Computed values

With rev-vdW-DF2, we obtain for gaseous Pr2B12C12H72N6, the dimer of Pr(C2H12B2N)3 (C2H12B2N has SMILES [BH3-][N+]([BH3-])(C)C) (from the crystal with space group P21/c, Z = 4 per primitive cell) a harmonic wavenumber of the lowest-frequency vibrational mode of 22 cm-1.

With rev-vdW-DF2, we obtain for gaseous GaC8ClH19N, the monomer of Ga2(NEt2)2(tBu)2Cl2 (from the crystal with space group P-1, 1 formula unit per primitive cell) a harmonic wavenumber of the lowest-frequency vibrational mode of 21 cm-1.